gas-phase reaction e + BFBr2 → BFBr + Br⁺ + 2e by B2GP-PLYP-D3(BJ)//ωB97X-D3(BJ) (remark: not checked against measurements) → reaction threshold energy from thermochemistry at 0 K 15.91 eV
aqueous conversion of [Zn(CH2N5)(H2O)5]⁺ (octahedral, singlet, ligand bound by 1 ring N) to [Zn(CH2N5)(H2O)4]⁺ (trigonal bipyramidal, singlet, ligand bound by 1 ring N), balanced by liquid water; ligand, in any protonation state: 5-aminotetrazolate by LC-ωPBE-D3(BJ)/SMD//B3LYP-D4 with no outer waters (remark: not checked against measurements) → standard Gibbs energy change (ΔG°, 25 °C) 0.9 kJ mol⁻¹
clean (110) facet of W, reaction [C2H3O2]* + Mo(MeCp)(CO)2(NO) → [C2H3O2]Mo(MeCp)(CO)(NO)* + CO (Mo(MeCp)(CO)2(NO) = dicarbonyl(methylcyclopentadienyl)(nitrosyl)molybdenum) at a full inhibitor layer of acetic acid (bound by AcOH → C2H3O2* + ½ H2; 7.4 per nm²), less one molecule per cell,, 10 Pa gas pressure, 1.48 nm² cell by transition-state theory on optB88-vdW//r2SCAN+rVV10 (remark: not checked against measurements; an unconfirmed saddle; with estimated vibrations) → log10 of the rate constant from the adsorbed state in s⁻¹ at 250 °C -11.7
In-Zn-O in the amorphous phase (In:Zn at. ratio 1:5), O atom (bonded to 1 In and 3 Zn; 2.86 Å from the defect) at an O vacancy holding one H (charge +1; as H on metal; the missing O was bonded to 4 Zn; nearest metals Zn at 2.0 Å, Zn at 2.1 Å, Zn at 2.2 Å, Zn at 2.6 Å and Zn at 3.6 Å) by r²SCAN (remark: such values missed their lab check; a learned potential made the glass; includes a lasting rearrangement of the glass) → ¹⁷O quadrupole coupling constant (C_Q) -2.30 MHz, quadrupolar asymmetry parameter η_Q 0.85
the aqueous cleavage of the Ge-N bond of Ge(OH)3-NHGeH3 (a cluster model of germanium oxynitride) by acid hydrolysis with H3O⁺, 3 further explicit waters, etchant at 1 mol/L, associative path by ωB97M-V/C-PCM//B3LYP-D4 (remark: this method missed its lab check; in ωB97M-V/SMD it lies below a neighboring minimum, so is no barrier from that side) → ΔG‡(TS2, H transfer) measured from the separated reactants at 25 °C 2.6 kJ mol⁻¹
CCHCCHC* → CHCCHC* + C* on Ru(10-11) by optB88-vdW//rev-vdW-DF2 (remark: not checked against measurements) → ΔE_rxn (species adsorbed separately) -0.72 eV
nickel disilicide(221) surface in No. 225, outer planes as cut: Si2/Ni/Si2/Ni at depths of 0.0/0.5/0.9/1.4 Å by rev-vdW-DF2 (remark: not checked against measurements) → electron work function 5.0 eV [measured: NiSi2 (Fm-3m): work function = 5.03 eV]
melt-quenched amorphous InGaZnO4 (quench rate 3 K/ps), O atom (bonded to 1 In and 2 Zn; 2.58 Å from the defect) at an O vacancy (charge 0; the missing O was bonded to 1 In, 1 Ga and 2 Zn; nearest metals Ga at 1.7 Å, Zn at 1.7 Å, In at 2.6 Å, Zn at 2.8 Å and Ga at 3.7 Å) by r²SCAN (remark: not checked against measurements; a learned potential made the glass; with the core hole its sign may differ) → initial-state oxygen 1s core-electron binding energy minus its mean value in the film without defects -0.15 eV, initial-state chemical shift of the O 1s XPS binding energy from the same atom's defect-free value 0.11 eV